{"formula": "Ni2Al3", "sg": "P-3m1, no. 164", "case": "vacancy-assisted Pd migration, replacing nickel, with a nickel-site vacancy as its partner", "xc": "r2SCAN", "Pd magnetic moment at the saddle point [Bohr magnetons]": 0, "relaxation volume ΔV_rel at the transition state [Å^3]": 7.8, "shortest Pd-Al interatomic distance at the saddle point [Å]": 2.46, "shortest Pd-Ni interatomic distance at the saddle point [Å]": 2.73}